crystal & space group & method & result \\
\hline
trigonal Au$_5$Ba$_2$CsSn & No. 156 & GGA-PBE & volume 32.3 Å³/atom \\
cation-first ZnTe/GaInAsSb interface with GaInAsSb under +0.25% strain & - & GGA-PBEsol & size of the barrier's strain 0.721 % \\
Si: the Si(001) surface with 1 Cl and 2 Ge added, structure 6a16a7 & - & PBEsol & energy from the start -1.09 eV \\
H$_2$N-Si-CH$_2$-Si(O)(O)-H dimer configuration (ε = −1%) & - & GGA-PBE & strain and crowding energy 0.95 eV per dimer; ionisation energy 3.90 eV \\